Calculated properties

bilayer of SnSSe (S-Sn-Se from the bottom) in AbC AcB stacking, sites labeled bottom to top, uppercase for anions and lowercase for cations by HSE06 on r2SCAN+rVV10 geometries (remark: not checked against measurements) => valence band edge Ev at the zone centre relative to the vacuum above the top surface -6.314 eV, VBM weight on layer 1 from the bottom 100 %, VBM weight on layer 2 from the bottom 0.00 %, conduction band minimum at M relative to the top vacuum level -4.918 eV, proportion of the conduction-band-edge state localised in layer 1 from the bottom 10 %, proportion of the conduction-band-edge state localised in layer 2 from the bottom 90 %
layered hexagonal GaN co-doped with 16.7 cat% Ca and 16.7 cat% Ti, held flat, film constrained in plane to the (0001) net of the wurtzite phase, equibiaxial strain +2%, alloy modeled by one Ga₃₂Ca₈Ti₈N₄₈ SQS by DFT (r2SCAN) (remark: not checked against measurements) => a-axis lattice constant 3.373 Å, cell length c 4.786 Å
perovskite-type SrZrO₃/BaZrO₃ superlattice with (111) interfaces, alternating layers 2 and 2 cation planes thick, mechanically free by r2SCAN+rVV10 (remark: not checked against measurements) => formation energy relative to 0.5 perovskite SrZrO₃ + 0.5 perovskite BaZrO₃ 56.0 meV per formula unit
amorphous HfO₂ with a surface OH density of 6.7 nm⁻², Si atom (bonded to 3 H and N) of intact adsorbed SiH3(NEt2), adsorbate coverage of 0.84 per nm² by r2SCAN+rVV10 (remark: one small patch, and a learned potential made the glass) => shortest Si–H bond length 1.47 Å, maximum Si–H bond length 1.49 Å, internuclear distance of the silicon-nitrogen bond 1.78 Å, z coordinate relative to the highest non-hydrogen atom of the slab without adsorbate -0.9 Å
amorphous In-Ga mixed oxide with a molar In-to-Ga ratio of 3:1, In atom (bonded to 5 O; to 6 O without the defect; 2.57 Å from the defect) at an O vacancy holding one H (charge -1; as H on metal; the missing O was bonded to 2 In and 2 Ga; nearest metals Ga at 1.8 Å, In at 2.3 Å, In at 2.6 Å, Ga at 3.4 Å and Ga at 3.5 Å) by DFT (r2SCAN) (remark: not checked against measurements; a learned potential made the glass; the structure isn't a minimum in HSE06; it may ionize in a larger cell; metals trap two of the electrons, and in HSE06 such forms are almost never as stable as charge +1; includes a lasting rearrangement of the glass; without the cell's charged background, about 0.2 eV higher per unit of positive charge; with the core hole its sign may differ) => initial-state In 1s binding energy relative to the average for indium in the defect-free film 0.22 eV, initial-state contribution to the In 1s binding energy shift, referenced to the same atom with no defect present 0.30 eV
Ge₄SSe₃ (P1̄, No. 2), oxygen interstitial, alloy with ordered site occupancies by r2SCAN+rVV10 with HSE06 band edges (remark: a lower state may be missing) => zero-phonon line (ZPL) for electron capture at q = -1 0.83 eV, Franck–Condon shift for electron capture at charge -1 0.55 eV, classical barrier height Eb for radiationless electron capture at defect charge -1 0.03 eV
B₂Ti (P6/mmm, No. 191), bismuth replacing titanium, rich limits from the elemental reference phases or the onset of spontaneous vacancy formation, neglecting secondary compound phases by PBEsol on r2SCAN geometries (remark: not checked against measurements; may not be converged with the cell's size) => defect formation energy of dissolved Bi, Ti-rich chemical potentials, bulk Bi reference 10.62 eV, defect formation energy of dissolved Bi, B-rich chemical potentials, bulk Bi reference 7.23 eV
wurtzite-type Ga₀.₆₇Sc₀.₃₃N(0001) layer contacted on both sides by grounded CoAl(110) electrodes, 8 cation layers, cation-ordered alloy with the minority species in zigzag chains, CsCl-structured CoAl strained into lattice match with the film, sharp-interface monodomain model by r2SCAN+rVV10 (remark: the same calculation in HSE06 missed its lab check; the electrode is strained by up to 6.6%) => Φn (P pointing away from the interface) 1.19 eV, φBn at the interface where P points from the film into the electrode 1.99 eV, p-type SBH (polarization away from the interface) 2.30 eV, depth of the valence-band maximum below the electrode Fermi level (P toward the interface) 1.50 eV
amorphous In-Ga mixed oxide with a molar In-to-Ga ratio of 2:1, Ga atom (bonded to 5 O; 3.95 Å from the defect) at interstitial H (charge -1; as H on metal; nearest metals In at 1.8 Å, In at 2.0 Å, In at 3.0 Å, In at 3.4 Å and Ga at 3.5 Å) by LAK on r2SCAN geometries (remark: such values missed their lab check; a learned potential made the glass; usually not the lowest form at this charge; includes a lasting rearrangement of the glass) => C_Q(⁷¹Ga) -7.6 MHz
silicon on the gallium site near the Al₂O₃/GaN(0001) interface, in the GaN, 6.1 Å away from interface 1 with Al₂O₃, gallium face (0001) by DFT (r2SCAN) (remark: one site in one model; shallow levels aren't counted) => equilibrium defect charge state across the full band gap of GaN 1 e
gaseous Ti(SiMe3)(OMe)2, name: dimethoxo(trimethylsilyl)titanium by ωB97M-V//ωB97X-D3(BJ) (remark: not checked against measurements) => adiabatic ionization potential with rearrangement of the cation 5.97 eV
C (Fd3̄m, No. 227), Si_C at the 60° perfect dislocation, Burgers vector 1/2⟨110⟩, line along ⟨110⟩, glide plane (111), core structure: glide set, with a 5/7 ring and its core atoms paired along the line, one defect per 10.1 Å of line by dielectric-dependent r2SCAN hybrid on r2SCAN geometries (remark: the same calculation in r2SCAN missed its lab check in Si) => defect–dislocation binding energy for q = 0, positive for attraction 4.10 eV
alpha-cristobalite SiO₂ (101) surface carrying 4.9 × 10¹⁴ single silanols/cm², band of the rock of NH2 bonded to Hf (mixed with the Hf-N stretch of NH2 bonded to Hf; 2 modes per cell) at the reacting site after the step O-HfBr3* + NH3 → O-HfBr2(NH2)* + HBr (earlier: HfBr4 binds at O-H and loses Br as HBr), slab model with a cell area of 1.6 nm² by rev-vdW-DF2 (remark: not checked against measurements; the product may have lower forms; less sure, as it couples to atoms that were held) => IIR per cell (E ⊥ surface) 1.5 km/mol
amorphous W₃₉Si₂₃N₃₈ with one W atom replaced by Ag, site average by RPBE on r2SCAN geometries (remark: not checked against measurements; a learned potential made the glass; sites were chosen for an easy hop of the host's atom) => migration energy for exchange with a neighbouring W vacancy 1.04 eV
Al(C2H5)2(CH3O) adsorbed on Al-terminated D023-ZrAl3(110) by detailed balance with unit sticking on r2SCAN+rVV10//rev-vdW-DF2 (remark: the same calculation in rev-vdW-DF2 missed its lab check on binding energies; some starts fell apart, so it may be short-lived) => log10 of the rate constant for desorption in s⁻¹ at 200 °C -4.7, log10 of the rate constant for desorption in s⁻¹ at 300 °C -0.6, log10 of the rate constant for desorption in s⁻¹ at 400 °C 2.2
Mo(110), with half a layer of O in threefold hollows (2×1), one impact of a neutral 50 eV Ar atom, incident along the normal, on a line that passes 0.97 Å from Mo 0.1 Å below the top and 1.70 Å from Mo at the top, slab at 0 K, depths below the host's highest atom, negative above it by r2SCAN molecular dynamics (remark: one trajectory, not a mean) => ΔE_pot at 151.9 fs 29.33 eV, ΔE_pot at 688.1 fs 8.00 eV
amorphous Ga-Zn mixed oxide with a molar Ga-to-Zn ratio of 5:1, O atom (of a hydroxyl; neighbours Ga at 1.89 Å (which has 4 O), Zn at 2.02 Å (4 O), Zn at 2.20 Å (5 O); H at 1.007 Å; 1.01 Å from the defect) at interstitial H (charge +1; as a hydroxyl; nearest metals Ga at 2.4 Å, Zn at 2.5 Å, Zn at 2.5 Å, Ga at 2.6 Å and Ga at 2.8 Å) by LAK with a full core hole on r2SCAN geometries (remark: such values missed their lab check; a learned potential made the glass) => O K-edge absorption onset shift relative to the same atom without the defect 2.10 eV, O K-edge NEXAFS centroid shift referenced to the same atom without the defect 1.03 eV
hexagonal InN (P63mc) in which Se substitutes for 2.78% of the N (dopant concentration 8.9×10²⁰ cm⁻³), neutral dopants in a periodic supercell, undoped r2SCAN lattice parameters, without SOC by LAK on r2SCAN geometries (remark: the same calculation in HSE06 missed its lab check) => computed doped-minus-undoped band gap difference using the host-like band edges 0.026 eV
hydroxylated bixbyite Y2O3(111), with 3.1 bridging OH per nm², reaction O-H* + TiCl4 → O-TiCl3* + HCl (first ligand exchange), 1.94 nm² cell by r2SCAN+rVV10 => zero-point vibrational energy (ZPVE) correction to the barrier height, measured from the adsorbed state -0.12 eV, zero-point energy correction to the transition-state energy relative to the separated reactants -0.08 eV, change in zero-point energy on adsorption, before reaction 0.05 eV
ZrN (Fm-3m), Os migration by the vacancy mechanism, on N's site, paired with a vacancy of N by RPBE on r2SCAN geometries (remark: the same calculation in r2SCAN missed its lab check) => activation energy for diffusion with a frozen-in vacancy concentration 2.89 eV
the reaction Ni(CH2CHCH2)(Cp)* → Ni(CH2CHCH2)* + (Cp)* on Ni/Si-terminated NiSi(111) precovered with 3.5 CH3 per nm², 1.16 nm² cell by harmonic transition-state theory on r2SCAN+rVV10//rev-vdW-DF2 (remark: the same calculation in rev-vdW-DF2 missed its lab check on clean surfaces' barriers; the layer rearranges into a higher form than its reference, and a lower one may exist; the barrier may be far too high, as the path may not begin at the reactant's lowest pose; may be too fast, as any rise to the separated fragments isn't counted) => log10(kf/s⁻¹) at 200 °C 4.9, log10(kf/s⁻¹) at 300 °C 6.2, log10(kf/s⁻¹) at 400 °C 7.2
gas-phase reaction MoCl₅(pyridine) + e⁻ → MoCl₄(pyridine)⁺ + Cl⁻ + e⁻, py: pyridine by ωB97M-V//ωB97X-D3(BJ) (remark: not checked against measurements) => thermochemical reaction threshold ΔE(0 K) 6.27 eV
wurtzite OZn (P6₃mc, No. 186), rhodium replacing zinc, charge 0, spin 3/2, about C3v symmetry, nucleus: Rh with 4 O at 2.11 to 2.14 Å, part of the defect and with the most spin by hybrid DFT (HSE06) (remark: transition-metal guests' couplings missed their lab check; the orbital term is left out, and may be large) => isotropic ¹⁰³Rh hyperfine coupling a 58.3 MHz, anisotropic ¹⁰³Rh hyperfine constant b (A∥ = a + 2b) 0.89 MHz
amorphous In-Zn mixed oxide with a molar In-to-Zn ratio of 5:1, O atom (of a hydroxyl; neighbours In at 2.17 Å (which has 6 O), In at 2.25 Å (6 O), In at 2.25 Å (5 O); H at 0.987 Å; 0.99 Å from the defect) at interstitial H (charge +1; as a hydroxyl; nearest metals In at 2.6 Å, In at 2.7 Å, In at 2.7 Å, In at 2.8 Å and In at 2.8 Å) by LAK on r2SCAN geometries (remark: such values missed their lab check; a learned potential made the glass) => ¹⁷O quadrupolar coupling constant C_Q -5.38 MHz, EFG asymmetry parameter η 0.25
adsorbed cyclo[CH₂CHCHCH₂CHCHCHCH] on θ-phase CuAl₂(101) with Al/Cu termination by rev-vdW-DF2 (remark: the surface itself rearranges) => minimum adsorbate–surface C–Al distance 2.09 Å, minimum adsorbate–surface C–Cu distance 2.27 Å, longest carbon-carbon bond length in the adsorbate 1.53 Å
a-Al₃O₃N, one Kr atom, most favorable site in one cell, center to nearest glass atom 2.11 Å before insertion, shortest contact after insertion 2.55 Å for Kr–O, no thermal motion by r2SCAN+rVV10 (remark: a learned potential made the glass) => net charge on the Kr atom by Bader partitioning -0.05 e, largest shift in position of a host atom 0.61 Å, deformation energy of the glass 0.97 eV
In-Ga-Zn oxide (amorphous, 1:3:6 metal atomic ratio), Zn atom (bonded to 4 O; to 5 O without the defect; 3.65 Å from the defect) at interstitial H (charge -1; as a hydroxyl; nearest metals Zn at 2.5 Å, Zn at 2.6 Å, In at 2.7 Å, In at 2.8 Å and In at 3.1 Å) by DFT (r2SCAN) (remark: not checked against measurements; a learned potential made the glass; metals trap two of the electrons, and in HSE06 such forms are almost never as stable as charge +1; without the cell's charged background, about 0.2 eV higher per unit of positive charge; with the core hole its sign may differ) => initial-state Zn 1s binding energy relative to the average for zinc in the defect-free film 0.19 eV, initial-state contribution to the Zn 1s binding energy shift, referenced to the same atom with no defect present 0.64 eV
amorphous In-Ga mixed oxide with a molar In-to-Ga ratio of 1:5, Ga atom (neighbours O at 1.86, 1.92, 1.93 and 2.15 Å; H at 1.54 Å; nearest metal Ga at 3.04 Å; 1.54 Å from the defect) at interstitial H (charge -1; as H on metal; nearest metals Ga at 1.5 Å, Ga at 2.3 Å, Ga at 2.9 Å, Ga at 3.3 Å and In at 3.4 Å) by LAK on r2SCAN geometries (remark: such values missed their lab check; a learned potential made the glass; usually not the lowest form at this charge) => C_Q(⁷¹Ga) -33.6 MHz, EFG asymmetry parameter η 0.36
Pt (Fm3̄m, No. 225), interstitial phosphorus (Pᵢ) diffusion by r2SCAN+rVV10 on rescaled r2SCAN geometries (remark: not checked against measurements; run without spin, though r2SCAN would give the crystal moments; the small cell strains the saddle, raising its energy) => activation barrier for 3D migration neglecting zero-point vibrational energy 1.14 eV, energy barrier to diffusion in 3D with zero-point vibrational energy from r2SCAN 1.13 eV
BN (F-43m), O on N's site next to a vacancy of B, charge 0, spin 1, about C3v symmetry, nucleus: N with 4 B at 1.56 to 1.58 Å, 2.46 Å from the atom with the most spin, mean of 3 alike by DD-PBE0 on HSE06 geometries => ¹⁴N isotropic hyperfine coupling constant 2.82 MHz, axial part b of the ¹⁴N hyperfine interaction (A∥ = a_iso + 2b) 1.05 MHz, ¹⁴N nuclear quadrupole coupling constant 0.10 MHz, ∫(ρ↑ − ρ↓) dV over the atom's Voronoi cell 0.032 electrons
WSe2, recoiling Se atom, 2H polytype, bonded to 3 W, 150-atom cell at 0 K, at r2SCAN+rVV10's lattice, kicked along [-1 0.04 0.96 0.42], 4° from pointing at a bonded neighbour, on a line that passes 0.2 Å from the W atom 2.5 Å ahead, one trajectory after a recoil of 35.7 eV by r2SCAN molecular dynamics => PKA displacement at t = 6.09 fs 0.56 Å, PKA displacement at t = 8.71 fs 0.78 Å, PKA displacement at t = 13.78 fs 1.08 Å, PKA displacement at t = 20.2 fs 1.09 Å, PKA displacement at t = 27.22 fs 0.85 Å, PKA displacement at t = 42.18 fs 0.32 Å
Al(C2H5)Cp adsorbed on Al-terminated NiAl(100) by RPBE//rev-vdW-DF2 (remark: the same calculation in rev-vdW-DF2 missed its lab check; an adsorbate's ring lies on the surface, and has nearly left its metal) => formation energy, ΔE_form, using solid Al, CH₄ gas and H₂ gas as references 7.12 eV